Simulation summary

Compound; Space group; Method; Result
SnCuOS; P4/nmm; r2SCAN+rVV10; "magnitude of the S quadrupole coupling constant 2.27 MHz; S NQR frequency ν_NQR (highest line) 1.14 MHz"
AlMgLa14; P4/mmm; r2SCAN; "magnitude of the Al quadrupole coupling constant 0.840 MHz; Al NQR frequency ν_NQR (highest line) 0.252 MHz"
Sr3InCrO6; R-3c; r2SCAN+U; "magnitude of the In quadrupole coupling constant 194 MHz; In NQR frequency ν_NQR (highest line) 32.4 MHz; Vzz at the Cr nucleus -0.31 ×10²¹ V/m²; EFG asymmetry (Cr) 0.00; magnitude of the Cr quadrupole coupling constant 1.13 MHz; Cr NQR frequency ν_NQR (highest line) 0.565 MHz"
Al2GaAg8; C2/m; r2SCAN; "magnitude of the Al quadrupole coupling constant 2.20 MHz; Al NQR frequency ν_NQR (highest line) 0.652 MHz"
ZrGa2; Imma; r2SCAN; "magnitude of the Ga quadrupole coupling constant 23.7 MHz; Ga NQR frequency ν_NQR (highest line) 11.8 MHz"
MgNaAsO4; Pnma; r2SCAN; "magnitude of the Mg quadrupole coupling constant 6.75 MHz; Mg NQR frequency ν_NQR (highest line) 1.91 MHz; Vzz at the As nucleus -2.63 ×10²¹ V/m²; EFG asymmetry (As) 0.52; magnitude of the As quadrupole coupling constant 19.8 MHz; As NQR frequency ν_NQR (highest line) 10.3 MHz"
MgZr2Al; P4/mmm; r2SCAN; "magnitude of the Zr quadrupole coupling constant 14.6 MHz; Zr NQR frequency ν_NQR (highest line) 3.93 MHz; Vzz at the Al nucleus -1.39 ×10²¹ V/m²; EFG asymmetry (Al) 0.00; magnitude of the Al quadrupole coupling constant 4.92 MHz; Al NQR frequency ν_NQR (highest line) 1.47 MHz"
Ra2CdNpO6; Fm-3m; r2SCAN+U; "magnitude of the O quadrupole coupling constant 2.45 MHz; O NQR frequency ν_NQR (highest line) 0.735 MHz"
In2BaAs; P4mm; r2SCAN+rVV10; "magnitude of the In quadrupole coupling constant 103 MHz; In NQR frequency ν_NQR (highest line) 16.9 MHz; Vzz at the As nucleus 3.10 ×10²¹ V/m²; EFG asymmetry (As) 0.00; magnitude of the As quadrupole coupling constant 23.3 MHz; As NQR frequency ν_NQR (highest line) 11.7 MHz"
NHS2O4Cl2; P21/c; r2SCAN+rVV10; "magnitude of the H quadrupole coupling constant 0.205 MHz; H NQR frequency ν_NQR (highest line) 0.165 MHz"
Mn2K3I2Cl5; I4/mmm; r2SCAN+U+rVV10; "magnitude of the I quadrupole coupling constant 285 MHz; I NQR frequency ν_NQR (highest line) 85.5 MHz"
Sn2InScCl8; P-1; r2SCAN+rVV10; "magnitude of the In quadrupole coupling constant 84.3 MHz; In NQR frequency ν_NQR (highest line) 14.0 MHz; Vzz at the Sn nucleus -14.0 ×10²¹ V/m²; EFG asymmetry (Sn) 0.38"
CoCrBaP2; I-4m2; r2SCAN; "magnitude of the Cr quadrupole coupling constant 10.6 MHz; Cr NQR frequency ν_NQR (highest line) 5.28 MHz; Vzz at the Co nucleus 0.19 ×10²¹ V/m²; EFG asymmetry (Co) 0.00; magnitude of the Co quadrupole coupling constant 1.90 MHz; Co NQR frequency ν_NQR (highest line) 0.408 MHz"
GdRbSiS4; Pnma; r2SCAN+rVV10; "magnitude of the Gd quadrupole coupling constant 386 MHz; Gd NQR frequency ν_NQR (highest line) 217 MHz; Vzz at the Si nucleus -1.06 ×10²¹ V/m²; EFG asymmetry (Si) 0.32"
Ga2Te2ICl; Cm; r2SCAN+rVV10; "magnitude of the Cl quadrupole coupling constant 37.3 MHz; Cl NQR frequency ν_NQR (highest line) 18.6 MHz"
AlS2H; Cmc21; r2SCAN+rVV10; "magnitude of the H quadrupole coupling constant 0.146 MHz; H NQR frequency ν_NQR (highest line) 0.111 MHz"
Ca2As2Te; I4/mmm; r2SCAN+rVV10; "magnitude of the As quadrupole coupling constant 256 MHz; As NQR frequency ν_NQR (highest line) 128 MHz; Vzz at the Te nucleus 4.24 ×10²¹ V/m²; EFG asymmetry (Te) 0.00"
CuLaSb2; P4/nmm; r2SCAN+rVV10; "magnitude of the Cu quadrupole coupling constant 0.873 MHz; Cu NQR frequency ν_NQR (highest line) 0.437 MHz"
ScTi2Mn9; R-3m; r2SCAN; "magnitude of the Ti quadrupole coupling constant 11.2 MHz; Ti NQR frequency ν_NQR (highest line) 2.40 MHz"
RbH2SI; Pmma; r2SCAN+rVV10; "magnitude of the H quadrupole coupling constant 0.132 MHz; H NQR frequency ν_NQR (highest line) 0.104 MHz; Vzz at the S nucleus -19.7 ×10²¹ V/m²; EFG asymmetry (S) 0.67; magnitude of the S quadrupole coupling constant 33.1 MHz; S NQR frequency ν_NQR (highest line) 17.8 MHz"
CsHS3; P21; r2SCAN+rVV10; "magnitude of the H quadrupole coupling constant 0.088 MHz; H NQR frequency ν_NQR (highest line) 0.069 MHz"
IrNaK2O4; I-4; r2SCAN; "magnitude of the O quadrupole coupling constant 1.70 MHz; O NQR frequency ν_NQR (highest line) 0.485 MHz"
La4Cu2O; I4/mmm; r2SCAN; "magnitude of the O quadrupole coupling constant 1.98 MHz; O NQR frequency ν_NQR (highest line) 0.593 MHz"
YAc(BO3)2; C2/c; r2SCAN; "magnitude of the B quadrupole coupling constant 2.64 MHz; B NQR frequency ν_NQR (highest line) 1.32 MHz"
Ti6GaSb; Amm2; r2SCAN; "magnitude of the Sb quadrupole coupling constant 56.5 MHz; Sb NQR frequency ν_NQR (highest line) 16.9 MHz"
K2VO8P2; P4bm; r2SCAN+U; "magnitude of the V quadrupole coupling constant 11.3 MHz; V NQR frequency ν_NQR (highest line) 2.42 MHz; Vzz at the P nucleus 5.79 ×10²¹ V/m²; EFG asymmetry (P) 0.62"
LaSbAs2; Cm; r2SCAN+rVV10; "magnitude of the Sb quadrupole coupling constant 263 MHz; Sb NQR frequency ν_NQR (highest line) 75.6 MHz"
Ag5CuPd2; Pbam; r2SCAN; "magnitude of the Cu quadrupole coupling constant 11.8 MHz; Cu NQR frequency ν_NQR (highest line) 5.92 MHz"
Mg2ZnO3; Cmc21; r2SCAN; "magnitude of the Zn quadrupole coupling constant 3.50 MHz; Zn NQR frequency ν_NQR (highest line) 1.05 MHz"
RaPbB2O6; R-3; r2SCAN; "magnitude of the B quadrupole coupling constant 2.64 MHz; B NQR frequency ν_NQR (highest line) 1.32 MHz; Vzz at the O nucleus 8.19 ×10²¹ V/m²; EFG asymmetry (O) 0.92; magnitude of the O quadrupole coupling constant 5.07 MHz; O NQR frequency ν_NQR (highest line) 1.36 MHz"
NbIr3Rb2O12; C2; r2SCAN; "magnitude of the Nb quadrupole coupling constant 31.9 MHz; Nb NQR frequency ν_NQR (highest line) 5.23 MHz"
FeMnScSi2; I-4m2; r2SCAN; "magnitude of the Mn quadrupole coupling constant 14.4 MHz; Mn NQR frequency ν_NQR (highest line) 4.33 MHz; Vzz at the Fe nucleus -0.77 ×10²¹ V/m²; EFG asymmetry (Fe) 0.00; Vzz at the Si nucleus -0.57 ×10²¹ V/m²; EFG asymmetry (Si) 0.29"